Computed values

Calculations on Ru4Y2Ge2AsP (Amm2, no. 38) with r2SCAN yield a mean As–neighbor distance (5 nearest neighbors) of 2.438 Å.